Computed values

Q: What does DFT-PBEsol give for the band of the wag of CH2 bonded to N and Ru (mixed with the rock of CH3 bonded to N; one mode per cell) at the reacting site after the step NMe2* → MeN=CH2* + H* (earlier: NMe2 is adsorbed alone) on pristine Ru(0001) (1.0 nm² cell) (remark: such values missed their lab check in r2SCAN+rVV10; the product may have lower forms)?
A: The harmonic wavenumber is 1016 cm-1.

Task: estimate the rev-vdW-DF2 result for the band of the antisymmetric N-H stretch of NH2 bonded to Al and Hf (one mode per cell) at the reacting site before the step N-H* + N-Hf(NH2)3* → (N)2Hf(NH2)2* + NH3 (earlier: HfCl4 binds at N-H and loses Cl as HCl, then NH3 replaces the grafted group's Cl with NH2, releasing HCl (three times)) on (10-10) surface of AlN with one NH2 group bonded to each outermost aluminum and one hydrogen atom to each outermost nitrogen (0.9 nm² cell).
Answer: harmonic wavenumber 3398 cm-1

Task: estimate the DFT-PBEsol result for the band of the bend of GeH bonded to three Ge (2 modes per cell) beside the reacting site before the step PH3(g) → PH2* + H* (at two bonded surface atoms (bare Ge and bare Ge)) on Ge(110) slab with H atoms on the remaining surface sites (1.4 nm² cell).
Answer: harmonic wavenumber (intensity-weighted mean) 546 cm-1

Q: What does r²SCAN+rVV10 give for a loss peak (mostly the Sn-H stretch of SnH bonded to three Si) in the infrared difference spectrum (after less before, reacting groups only, field normal to the surface, 20 cm-1 line width) of the step H* + H* → H2(g) (at neighbouring atoms of two dimers in one row (Si-H and Sn-H)) on Si(001)-(2×1) surface covered with adsorbed hydrogen (2.4 nm² cell) (remark: the product may have lower forms)?
A: The harmonic wavenumber is 1866 cm-1.

Q: What does rev-vdW-DF2 give for the band of the bend of NH bonded to two Si (mixed with the antisymmetric Si-N stretch of NH bonded to two Si; the 2nd highest in wavenumber of 3 such; one mode per cell) at the reacting site after the step N-H* + HfBr4 → N-HfBr3* + HBr on β-phase Si3N4 (0001) surface with areal densities of 6.0 NH2/nm² and 6.0 NH/nm² (1.5 nm² cell) (remark: such values missed their lab check in r2SCAN+rVV10; the product may have lower forms)?
A: The harmonic wavenumber is 1127 cm-1.

Q: What does DFT-r2SCAN give for a nearest-neighbor Sr_Hf–N_O pair in HfZrO4 (Pc) (polar orthorhombic phase, Hf and Zr in alternate (001) planes, charge +1, at a 3-fold site of O, C1 symmetry, local vibrational mode: the only one) (remark: its lab check passed, but had no case like this)?
A: The harmonic wavenumber is 915 cm-1, the harmonic wavenumber (¹⁵N in place of ¹⁴N at the defect's N) is 898 cm-1 and the harmonic wavenumber (¹⁸O in place of ¹⁶O at an O 1.47 Å from the defect's N) is 901 cm-1.

Task: estimate the r²SCAN+rVV10 result for the band of the In-N stretch of N bonded to two C and In (mixed with the skeletal bend at N bonded to two C and In; one mode per cell) at the reacting site after the step SiMe3(NMe2) → SiMe3* + NMe2* on InP(110) (bare) (1.5 nm² cell) (remark: the product may have lower forms).
Answer: harmonic wavenumber 503 cm-1 and harmonic wavenumber with D in place of H 443 cm-1

Task: estimate the DFT-HSE06 result for a nearest-neighbor C_S–C_S pair in 2H-MoS2 (2H polytype, at the measured lattice, charge 0, D3h symmetry, local vibrational mode: the 2nd highest of 5, shared by the defect's C and C, 2-fold degenerate).
Answer: harmonic wavenumber 708 cm-1

Q: What does r²SCAN+rVV10 give for the band of the antisymmetric Mo-N stretch of N bonded to C and three Mo (the lower in wavenumber of 2 such; one mode per cell) at the reacting site after the step NMe2* → NMe* + CH3* (earlier: NMe2 is adsorbed alone) on pristine Mo(110) (1.1 nm² cell) (remark: such values missed their lab check in r2SCAN+rVV10; the product may have lower forms)?
A: The harmonic wavenumber is 346 cm-1 and the harmonic wavenumber with D in place of H is 336 cm-1.

Task: estimate the DFT-r2SCAN result for a nearest-neighbor C_Si–Al_Si pair in 3C-SiC (3C polytype, charge -1, Cs symmetry, local vibrational mode: the highest of 4, mostly of atoms other than the defect's C, in a phonon gap) (remark: its lab check passed, but had no case like this).
Answer: harmonic wavenumber 714 cm-1

Q: What does rev-vdW-DF2 give for the band of the twist of CH2 bonded to C and Ir (mixed with the rock of CH3 bonded to C; one mode per cell) at the reacting site after the step ZnEt* → Zn* + Et* (earlier: ZnEt2 dissociates at its bond to Et) on pristine Ir(111) (1.0 nm² cell) (remark: such values missed their lab check in r2SCAN+rVV10; the product may have lower forms)?
A: The harmonic wavenumber is 879 cm-1.

Q: What does DFT-PBEsol give for the band of the bend of OH bonded to Hf and Si (mixed with the Si-O stretch of OH bonded to Si; bend of OH bonded to Si; the higher in wavenumber of 2 such; 2 modes per cell) at the reacting site before the step Hf-O-H* + ZnEt2 → Hf-O-ZnEt* + C2H6 (earlier: HfCl4 binds at O-H and loses Cl as HCl, then H2O replaces the grafted group's Cl with OH, releasing HCl (three times)) on SiO2(101) (α-cristobalite, 4.9 single silanols/nm²) (1.6 nm² cell) (remark: such values missed their lab check in r2SCAN+rVV10)?
A: The harmonic wavenumber (intensity-weighted mean) is 973 cm-1.

Q: What does DFT-PBEsol give for the band of the Ga-O stretch of O bonded to Ga and Hf (mixed with the Hf-O stretch of O bonded to Ga and Hf; one mode per cell) at the reacting site after the step O-H* + HfCl4 → O-HfCl3* + HCl on amorphous InGaZnO4 surface with 6.9 OH groups per nm² (1.2 nm² cell) (remark: such values missed their lab check in r2SCAN+rVV10; one small patch, and a learned potential made the glass; the product may have lower forms)?
A: The harmonic wavenumber is 467 cm-1.

Task: estimate the RPBE at r²SCAN's lattice result for a nearest-neighbor V_Ga–O_As pair in zinc-blende GaAs (F-43m) (charge -2, C3v symmetry, local vibrational mode: the only one, 2-fold degenerate) (remark: the cell may be too small).
Answer: harmonic wavenumber (64-site cell, one k-point) 389 cm-1

Q: What does RPBE at r²SCAN's lattice give for a nearest-neighbor V_Zn–Si_Zn pair in wurtzite ZnO (charge 0, C1 symmetry, local vibrational mode: the 3rd highest of 5 found about its light atoms) (remark: its lab check passed, but had no case like this; further local modes may be missing)?
A: The harmonic wavenumber is 797 cm-1.

Task: estimate the PBEsol at r²SCAN's lattice result for Cl on Se's site next to interstitial H in zinc-blende ZnSe (F-43m) (charge 0, C2v symmetry, local vibrational mode: the 2nd highest of 4, a bend or wag of H across its bonds to Zn and Zn).
Answer: harmonic wavenumber (64-site cell, one k-point) 747 cm-1

Task: estimate the rev-vdW-DF2 result for the band of the antisymmetric W-O stretch of O bonded to Mo and three W (one mode per cell) at the reacting site after the step MoO2Cl* → MoO2* + Cl* (earlier: MoO2Cl2 dissociates at its bond to Cl) on pristine W(110) (1.1 nm² cell) (remark: such values missed their lab check in r2SCAN+rVV10; other bonds also changed, which the equation doesn't show; the product may have lower forms).
Answer: harmonic wavenumber 327 cm-1

Task: estimate the r²SCAN+rVV10 result for the band of the antisymmetric Hf-Cl stretch of Cl bonded to Hf (mixed with the skeletal bend at Ga bonded to four N; one mode per cell) at the reacting site after the step N-H* + HfCl4 → N-HfCl3* + HCl on (10-10) surface of GaN with one NH2 group bonded to each outermost gallium and one hydrogen atom to each outermost nitrogen (1.0 nm² cell) (remark: the product may have lower forms; less sure, as it couples to atoms that were held).
Answer: harmonic wavenumber 314 cm-1 and harmonic wavenumber with D in place of H 304 cm-1

Task: estimate the rev-vdW-DF2 result for the band of the antisymmetric Hf-O stretch of O bonded to three Hf (mixed with the skeletal bend at Hf bonded to seven O; antisymmetric Hf-O stretch of O bonded to two Hf; one mode per cell) at the reacting site before the step (O)2HfCl2* + H2O → (O)2HfCl(OH)* + HCl (earlier: HfCl4 binds at O-H and loses Cl as HCl, then the grafted group loses Cl as HCl to another O-H) on hydroxyl-terminated monoclinic HfO2(-111) with 2.3 terminal and 2.3 bridged OH per nm² (1.3 nm² cell) (remark: such values missed their lab check in r2SCAN+rVV10; less sure, as it couples to atoms that were held).
Answer: harmonic wavenumber 605 cm-1

Q: What does rev-vdW-DF2 give for the band of the O-H stretch of weakly hydrogen-bonded OH bonded to three La (the higher in wavenumber of 2 such; one mode per cell) at the reacting site after the step O-HfCl3* + H2O → O-HfCl2(OH)* + HCl (earlier: HfCl4 binds at O-H and loses Cl as HCl) on hydroxylated h-La2O3(0001) (10.0 OH nm⁻²) (1.2 nm² cell) (remark: such values missed their lab check in r2SCAN+rVV10; one of several forms of this termination; the product may have lower forms)?
A: The harmonic wavenumber is 3606 cm-1.

Task: estimate the HSE06 at r²SCAN's lattice result for interstitial B in BN (F-43m) (charge -1, Cs but nearly C2v symmetry, local vibrational mode: the 3rd highest of 3).
Answer: harmonic wavenumber 1522 cm-1

Q: What does DFT-PBEsol give for a nearest-neighbor H_i–Nb_W pair in tungstenite (WS2) (P6_3/mmc) (2H polytype, at the measured lattice, charge 0, C2v symmetry, local vibrational mode: the 2nd highest of 5)?
A: The harmonic wavenumber is 1582 cm-1.

Q: What does DFT-PBEsol give for the band of the bend of CH bonded to two C and two Ta (mixed with the C-C stretch of CH bonded to two C and two Ta; the 7th highest in wavenumber of 9 such; one mode per cell) at the reacting site after the step RuCp2 → Ru(C5H5)* + C5H5* on bare Ta(110) (1.2 nm² cell) (remark: such values missed their lab check in r2SCAN+rVV10; the product may have lower forms)?
A: The harmonic wavenumber is 808 cm-1.

Q: What does DFT-PBEsol give for the band of the Mo-Cl stretch of Cl bonded to Mo (one mode per cell) at the reacting site after the step MoO2Cl2 → MoO2Cl* + Cl* on pristine Cu(100) (1.0 nm² cell) (remark: such values missed their lab check in r2SCAN+rVV10; the product may have lower forms)?
A: The harmonic wavenumber is 414 cm-1.